DFT results

lone rhodium adatom at an A step on Rh(111) whose edge has copper in every second site
functional: transition-state theory on RPBE with PBEsol's prefactor
remark: the same calculation in r2SCAN+rVV10 missed its lab check on barriers; the added element's arrangement is assumed
per-path rate constant for interlayer hopping down the step at 25 °C: 0.0074 s⁻¹
per-path rate constant for interlayer hopping down the step at 100 °C: 5.8 s⁻¹
per-path rate constant for interlayer hopping down the step at 250 °C: 11000 s⁻¹
per-path rate constant for interlayer hopping down the step at 400 °C: 760000 s⁻¹

single Ti adatom at a close-packed step of Mo(110)
functional: transition-state theory on PBEsol with r2SCAN+rVV10's prefactor
remark: the same calculation in r2SCAN+rVV10 missed its lab check on barriers
per-path rate constant for interlayer hopping down the step at 25 °C: 5.1e-10 s⁻¹
per-path rate constant for interlayer hopping down the step at 100 °C: 1.3e-05 s⁻¹
per-path rate constant for interlayer hopping down the step at 250 °C: 1.4 s⁻¹
per-path rate constant for interlayer hopping down the step at 400 °C: 880 s⁻¹

a single Cu adatom at a B step (with a triangular microfacet), with Ta in every second site of its edge, of Cu(111)
functional: transition-state theory on RPBE with r2SCAN+rVV10's prefactor
remark: the same calculation in r2SCAN+rVV10 missed its lab check on barriers; the adatom is metastable, as it's lower once it enters or rearranges the surface; the added element's arrangement is assumed; only a scale, as the barrier is under 3 kT
per-path rate constant for interlayer hopping down the step at 250 °C: 2e+11 s⁻¹
per-path rate constant for interlayer hopping down the step at 400 °C: 3.5e+11 s⁻¹

lone iridium adatom at an A step on Ir(111) whose edge has tungsten in every second site
functional: transition-state theory on RPBE with r2SCAN+rVV10's prefactor
remark: the same calculation in r2SCAN+rVV10 missed its lab check on barriers; the added element's arrangement is assumed
per-path rate constant for interlayer hopping down the step at 25 °C: 1.4e+07 s⁻¹
per-path rate constant for interlayer hopping down the step at 100 °C: 1.5e+08 s⁻¹
per-path rate constant for interlayer hopping down the step at 250 °C: 2.4e+09 s⁻¹
per-path rate constant for interlayer hopping down the step at 400 °C: 1.1e+10 s⁻¹